First-principles data

Calculations on CrMnO6SrTh (P-1) with r2SCAN+U yield an atomic volume of 12.0 Å³/atom.

With r2SCAN, we obtain for LaRhTl5 (P4/mmm) an atomic volume of 26.0 Å³/atom.